{"formula": "baddeleyite-type HfO₂", "case": "C-W pair (C_O–W_Hf), charge +1, spin 1/2, on the O site with 4 Hf at a mean 2.20 Å, about C1 symmetry, nucleus: W with 6 O at 1.89 to 2.25 Å and 1 C at 1.91 Å, part of the defect, 1.91 Å from the atom with the most spin", "xc": "DD-PBE0 on HSE06 geometries", "remark": "this charge is never the stable one", "net spin on the atom (in its Voronoi cell) [electrons]": -0.020}